Calculated properties

At the r²SCAN+rVV10 level, vacancy-compensated La-doped HfO2 (monoclinic, P21/c) with 6.25% La on cation sites and 1.56% vacancies on O sites (lattice-matched to the polar phase's (001) plane under +3% biaxial strain, own minimum-energy orientation, cation disorder from a single Hf30La2O63 SQS) shows a mean atomic charge of La from Bader analysis of 2.14 e, a mean atomic charge of Hf from Bader analysis of 2.72 e and a mean atomic charge of O from Bader analysis of -1.36 e.
According to r²SCAN+rVV10, La/Ce co-doped HfO2 (6.25/3.12 cat.%, antipolar o-phase, Pbca) with 1.56% of its O sites vacant for charge balance (fully relaxed Hf29La2CeO63 supercell, one special quasi-random structure) has a mean atomic charge of La from Bader analysis of 2.14 e, a mean atomic charge of Hf from Bader analysis of 2.73 e, a mean atomic charge of Ce from Bader analysis of 2.41 e and a mean atomic charge of O from Bader analysis of -1.36 e.
At the r²SCAN+rVV10 level, monoclinic (P21/c) Hf0.5Zr0.5O2 with La on 6.25% of the cation sites and P on 6.25% of the cation sites (stress-free, one quasi-random Hf14Zr14La2P2O64 cell) shows a mean atomic charge of La from Bader analysis of 2.15 e, a mean atomic charge of Hf from Bader analysis of 2.72 e, a mean atomic charge of Zr from Bader analysis of 2.68 e, a mean atomic charge of P from Bader analysis of 3.87 e and a mean atomic charge of O from Bader analysis of -1.37 e.
At the r²SCAN+rVV10 level, the non-polar Pbcn phase of Hf0.5Zr0.5O2 with 3.12% of the cations replaced by La and 3.12% by Ta (fully relaxed Hf15Zr15LaTaO64 supercell, one special quasi-random structure) shows a mean atomic charge of La from Bader analysis of 2.17 e, a mean atomic charge of Hf from Bader analysis of 2.73 e, a mean atomic charge of Zr from Bader analysis of 2.70 e, a mean atomic charge of Ta from Bader analysis of 3.05 e and a mean atomic charge of O from Bader analysis of -1.36 e.
At the r²SCAN+rVV10 level, polar orthorhombic (Pca21) HfO2 with La on 12.5% of the cation sites and compensating vacancies on 3.12% of the O sites, with the dopants clustered on neighbouring sites (stress-free, Hf28La4O62 cell) (remark: the polar phase is strongly distorted) shows a mean atomic charge of La from Bader analysis of 2.15 e, a mean atomic charge of Hf from Bader analysis of 2.72 e and a mean atomic charge of O from Bader analysis of -1.37 e.
At the r²SCAN+rVV10 level, monoclinic Hf0.5Zr0.5O2 of space group P21/c doped with La (6.25% of cation sites) and Si (3.12% of cation sites), compensated by vacancies on 1.56% of O sites (fully relaxed Zr15Hf14La2SiO63 supercell, one special quasi-random structure) shows a mean atomic charge of La from Bader analysis of 2.15 e, a mean atomic charge of Hf from Bader analysis of 2.72 e, a mean atomic charge of Zr from Bader analysis of 2.68 e, a mean atomic charge of Si from Bader analysis of 3.29 e and a mean atomic charge of O from Bader analysis of -1.36 e.
According to r²SCAN+rVV10, polar orthorhombic (Pca21) ZrO2 with La on 6.25% of the cation sites and compensating vacancies on 1.56% of the O sites ((111) film at -1% biaxial strain, one quasi-random Zr30La2O63 cell) has a mean atomic charge of La from Bader analysis of 2.14 e, a mean atomic charge of Zr from Bader analysis of 2.68 e and a mean atomic charge of O from Bader analysis of -1.34 e.
At the r²SCAN+rVV10 level, polar orthorhombic (Pca21) Hf0.5Zr0.5O2 with La on 12.5% of the cation sites and compensating vacancies on 3.12% of the O sites ((001) film at 0% biaxial strain, one quasi-random Hf14Zr14La4O62 cell) shows a mean atomic charge of La from Bader analysis of 2.15 e, a mean atomic charge of Hf from Bader analysis of 2.72 e, a mean atomic charge of Zr from Bader analysis of 2.67 e and a mean atomic charge of O from Bader analysis of -1.36 e.
According to r²SCAN+rVV10, ZrO2 in the tetragonal P42/nmc structure with La replacing 12.5% of the cations, charge-balanced by vacancies on 3.12% of the O sites (lattice-matched to the polar phase's (001) plane under 0% biaxial strain, own minimum-energy orientation, cation disorder from a single Zr28La4O62 SQS) (remark: the tetragonal cell is distorted, and is tetragonal only on average) has a mean atomic charge of La from Bader analysis of 2.14 e, a mean atomic charge of Zr from Bader analysis of 2.69 e and a mean atomic charge of O from Bader analysis of -1.35 e.
According to r²SCAN+rVV10, P42/nmc-phase ZrO2 with 6.25% La cation substitution, charge-compensated by vacancies on 1.56% of O sites, plus uncompensated vacancies on another 1.56% of O sites (fully relaxed Zr30La2O62 supercell, one special quasi-random structure) has a mean atomic charge of La from Bader analysis of 2.15 e, a mean atomic charge of Zr from Bader analysis of 2.65 e and a mean atomic charge of O from Bader analysis of -1.35 e.
According to r²SCAN+rVV10, tetragonal (P42/nmc) ZrO2 with La on 6.25% of the cation sites, Gd on 6.25% of the cation sites and compensating vacancies on 3.12% of the O sites (stress-free, one quasi-random Zr28La2Gd2O62 cell) has a mean atomic charge of La from Bader analysis of 2.15 e, a mean atomic charge of Zr from Bader analysis of 2.69 e, a mean atomic charge of Gd from Bader analysis of 2.22 e and a mean atomic charge of O from Bader analysis of -1.35 e.
According to r²SCAN+rVV10, polar orthorhombic (space group No. 29) HfO2 co-substituted with La (6.25% of cation sites) and Al (6.25% of cation sites) plus compensating O-site vacancies (3.12% of O sites) (fully relaxed Hf28La2Al2O62 supercell, one special quasi-random structure) (remark: the polar phase is strongly distorted) has a mean atomic charge of La from Bader analysis of 2.15 e, a mean atomic charge of Hf from Bader analysis of 2.72 e, a mean atomic charge of Al from Bader analysis of 2.59 e and a mean atomic charge of O from Bader analysis of -1.38 e.